{"compound": "β-RbCrCl3", "space_group": "C2/m, No. 12", "system": "(100) facet, 18.0 Å slab", "method": "HISS", "remark": "not the ground state", "net spin moment [Bohr magnetons per atom]": 0.8}
{"compound": "rock-salt americium phosphide", "method": "PBEsol+SOC", "net spin moment [Bohr magnetons per atom]": 2.8}
{"compound": "Sr2AlNbO6 (strontium aluminum niobate)", "space_group": "Fm-3m, No. 225", "system": "selenium dopant on an aluminum site, 1 out of 4", "method": "r2SCAN meta-GGA", "substitutional energy [eV]": 10.6}
{"compound": "NbRhCoGa", "space_group": "I-4m2, No. 119", "system": "tin dopant on a gallium site, doped with 20% tin", "method": "HSE06 hybrid DFT", "density of states within about 0.4 eV of the Fermi energy [states/eV per atom]": 0.456}